cubic Ca1 Co4 La3 O12 in Im-3, no. 204 was studied in PBE+U, where its total magnetic moment per atom equals 0.35 Bohr magnetons per atom.
Within PBE, vacancy-ordered double perovskite Rb2PtCl6 in Fm-3m is found to have a total magnetic moment per atom of 0.00 Bohr magnetons per atom.
Within r2SCAN+rVV10, hexagonal Cl6 K2 Ni1 in P6$_3$mc, no. 186 is found to have a volume per atom of 23.5 Å³/atom.
orthorhombic Au1 Mg2 in Pnma, no. 62 was studied in r2SCAN, where its ρ equals 7.16 g/cm^3, its ΔE vs. competing phases equals -22 meV/atom, its cohesion energy equals 2.80 eV/atom and its N(E$_F$) equals 0.34 per eV per atom.
hexagonal B1 C1 Na1 in P-6m2, no. 187 was studied in a fit to the RPA's screening (on r2SCAN's bands), where its range-separation parameter of the model dielectric function equals 1.31 Å⁻¹.
Within r2SCAN+rVV10, orthorhombic Fr2 Mg1 Sn1 Te4 in Fddd, no. 70 is found to have a volume per atom of 44.4 Å³/atom.
Within r2SCAN, Co2ZnGa in I4/mmm is found to have a formation energy of -0.07 eV/atom.
Within r2SCAN, cubic Ca1 Ni1 in Pm-3m, no. 221 is found to have a theoretical bandgap energy of 0.00 eV.